DFT results

DFT (PBEsol) gives GeSiO4 in P21/c a hole mass (harmonic mean over directions) of 1.254 m_e.